Calculated properties

r²SCAN on r²SCAN+rVV10 geometries predicts that intact adsorbed phenol on clean (100) surface of silicon with p(2×2) ordering of buckled dimers (adsorbed at a surface density of 0.85 × 10¹⁴ per cm²) has an adsorption-induced vacuum level shift ΔE_vac (relative to the surface without adsorbate) of -0.50 eV.
r²SCAN on r²SCAN+rVV10 geometries gives intact adsorbed H2O on clean (100) surface of germanium with p(2×2) ordering of buckled dimers (adsorbed at a surface density of 0.78 × 10¹⁴ per cm²) an adsorption-induced vacuum level shift ΔE_vac (relative to the surface without adsorbate) of -0.46 eV.
r²SCAN on r²SCAN+rVV10 geometries gives reacted SiMe3Cl (split into C3H9Si (on F) and Cl (on Al)) on AlN(0001), with three F for every four top Al atoms (coverage 1.00 per nm²) (remark: the slab has an unscreened polarization field; other products may be lower) an adsorption-induced vacuum level shift ΔE_vac (relative to the surface without adsorbate) of -0.05 eV.
r²SCAN on r²SCAN+rVV10 geometries predicts that intact adsorbed HfI4 on bare monoclinic-phase ZrO2 (-111) substrate (adsorbed at a surface density of 0.75 × 10¹⁴ per cm²) has an adsorption-induced vacuum level shift ΔE_vac (relative to the surface without adsorbate) of 1.01 eV.